Simulation summary

NpCo$_2$Ge$_2$ (space group I4/mmm, tetragonal)
functional: DFT-PBEsol
magnetic moment: 0.80 μB/atom

Cs$_3$H$_2$F (space group Immm, orthorhombic)
functional: PBEsol+D3
energy relative to the Cmcm structure: -0.11 meV/atom

Ge2CuS3 (space group P-3m1)
functional: DFT (LDA)
remark: without LO-TO splitting
highest zone-center phonon: 305 cm-1

Hf$_3$S$_5$Te (space group P3m1, trigonal)
functional: rev-vdW-DF2
volume: 23.1 Å³/atom

Pt$_5$LiAg$_2$ (space group I4/mmm, tetragonal), +1.5% (001) biaxial strain
functional: DFT-r2SCAN
density of states within about 0.2 eV of the Fermi level: 0.584 states/eV per atom
energy relative to the unstrained cell: 4.928 meV/atom
mean in-plane stress, positive in tension: 3.452 GPa

BaAgCuAs$_2$ (space group P4/nmm, tetragonal)
functional: DFT-r2SCAN
density of states within about 0.2 eV of the Fermi level: 0.430 states/eV per atom

K4NaLiB2P4 (space group Cm), at 2 GPa
functional: DFT-r2SCAN
lattice constant a: 11.80 Å
lattice constant b: 4.811 Å
lattice constant c: 11.69 Å
density: 1.915 g/cm³
mean distance to the nearest neighbour: 2.349 Å
shortest distance from B to its first shell of neighbours: 1.755 Å

Pt$_5$AgSi (space group P4/mmm, tetragonal)
functional: SG4
density of states within about 0.2 eV of the Fermi level: 0.762 states/eV per atom
shear modulus (Hill average): 72.47 GPa
Young's modulus (Hill average): 197.2 GPa
elastic constant C11: 306.6 GPa
elastic constant C12: 223.0 GPa
elastic constant C13: 188.1 GPa

Sr$_2$CuAuO$_4$ (space group C2/m, monoclinic)
functional: MS-PBEl
formation energy: -1.54 eV/atom

Sc$_4$In$_3$N$_7$ (space group I4/mmm, tetragonal), +0.5% (001) biaxial strain
functional: DFT-r2SCAN
strain normal to the (001) plane: -0.395 %

Ta$_3$RhFe$_2$Al$_3$ (space group P-62m, hexagonal)
functional: r²SCAN+rVV10
calculated band gap: 0.00 eV

CoAl2TeO8 (space group Cmmm)
functional: DFT-PBEsol
magnetic moment: 0.08 μB/atom

Tl$_2$MnNiF$_7$ (space group Imma, orthorhombic)
functional: PBE+U
formation energy: -2.40 eV/atom

Ca$_3$Mo$_2$O$_7$ (space group I4/mmm, tetragonal)
functional: CHGNet 0.3.0 (machine-learned potential)
volume: 13.5 Å³/atom

Mg$_3$HgN$_2$O (space group P4/mmm, tetragonal)
functional: DFT-HSE06
volume: 11.8 Å³/atom

MgPb$_3$S$_4$ (space group C2/m, monoclinic), +2% (001) biaxial strain
functional: PET-OMat-S (machine-learned potential)
volume: 25.5 Å³/atom